[DFT (r2SCAN)] Sr2Zn3Al5 in Ibam: free-carrier plasma frequency = 4.99 eV, rms band velocity at the Fermi level = 7.85 ×10⁵ m/s, bulk resistivity × electron mean free path = 16.3 ×10⁻¹⁶ Ω m², minimum unscreened plasma frequency = 4.83 eV, largest principal value of ωp = 5.22 eV, electrical resistivity times electron mean free path (ρ·λ) for transport along the best axis = 15.5 ×10⁻¹⁶ Ω m²
[DFT (r2SCAN)] TlFe₂SnO₆ in P1, 119Sn Mössbauer resonance: Sn IS vs. CaSnO₃ or SnO₂ = 0.33 mm/s, Sn quadrupole splitting = -0.32 mm/s, principal EFG component Vzz at the Sn site = 3.74 ×10²¹ V/m², EFG asymmetry (Sn) = 0.49